DFT results

Ho6NpO12 in R-3 | r2SCAN meta-GGA | density ρ: 9.04 g cm⁻³ | energy relative to competing phases: -64 meV atom⁻¹
hexagonal ScAl2B6 in P6/mmm | r²SCAN+rVV10 | density ρ: 3.39 g cm⁻³ | energy relative to competing phases: 36 meV atom⁻¹ | E_coh: 5.85 eV atom⁻¹ | density of states at the Fermi level: 0.18 per eV per atom
trigonal InGaSeS in P-3m1 | r²SCAN+rVV10 | density ρ: 4.81 g cm⁻³ | energy relative to competing phases: 41 meV atom⁻¹ | E_coh: 3.54 eV atom⁻¹
triclinic Lu24YCu23O72 in P-1 | r²SCAN+U | density ρ: 8.70 g cm⁻³ | energy relative to competing phases: 91 meV atom⁻¹
Fe3Ni4 in I4/mmm | r2SCAN meta-GGA | density ρ: 8.62 g cm⁻³ | energy relative to competing phases: 61 meV atom⁻¹ | E_coh: 4.71 eV atom⁻¹ | density of states at the Fermi level: 0.74 per eV per atom
monoclinic Cu2HgSnTe3S in Cm | r2SCAN meta-GGA | density ρ: 6.43 g cm⁻³ | energy relative to competing phases: 36 meV atom⁻¹ | E_coh: 2.87 eV atom⁻¹
LaAgZnAs2 in P3m1 | r²SCAN+rVV10 | density ρ: 6.82 g cm⁻³ | energy relative to competing phases: 29 meV atom⁻¹ | E_coh: 3.85 eV atom⁻¹
NbWS4 in Pmmn | r²SCAN+D4 | density ρ: 5.90 g cm⁻³ | energy relative to competing phases: 16 meV atom⁻¹ | density of states at the Fermi level: 0.37 per eV per atom
olivine Mg2GeO4 | r2SCAN meta-GGA | density ρ: 4.05 g cm⁻³ | energy relative to competing phases: 22 meV atom⁻¹ | E_coh: 5.20 eV atom⁻¹ [observed: density = 4.04 g/cm³ (olivine)]
monoclinic Co2TcTe4 in C2/m | r²SCAN+rVV10 | density ρ: 7.36 g cm⁻³ | energy relative to competing phases: 166 meV atom⁻¹ | E_coh: 3.85 eV atom⁻¹ | density of states at the Fermi level: 0.40 per eV per atom
orthorhombic LiSi2N3 in Cmc21 | r2SCAN meta-GGA | density ρ: 3.00 g cm⁻³ | energy relative to competing phases: -108 meV atom⁻¹ | E_coh: 5.54 eV atom⁻¹
rhombohedral Ti35Al14C21P in R3, no spin | r2SCAN meta-GGA | density ρ: 4.16 g cm⁻³ | E_coh: 6.14 eV atom⁻¹ | density of states at the Fermi level: 0.337 per eV per atom
tetragonal K2BaNb2O7 in I4/mmm | r2SCAN meta-GGA | density ρ: 4.81 g cm⁻³ | E_coh: 5.90 eV atom⁻¹
tetragonal CsRu2As2 in I4/mmm | r2SCAN meta-GGA | density ρ: 6.60 g cm⁻³ | energy relative to competing phases: -78 meV atom⁻¹ | E_coh: 4.29 eV atom⁻¹ | density of states at the Fermi level: 0.59 per eV per atom
EuPd3B in Pm-3m | r²SCAN+rVV10 | density ρ: 9.95 g cm⁻³ | energy relative to competing phases: 138 meV atom⁻¹ | E_coh: 4.92 eV atom⁻¹ | density of states at the Fermi level: 1.05 per eV per atom
monoclinic BaPbSi2O6 in P21 | r²SCAN+rVV10 | density ρ: 5.35 g cm⁻³ | energy relative to competing phases: 37 meV atom⁻¹ | E_coh: 6.03 eV atom⁻¹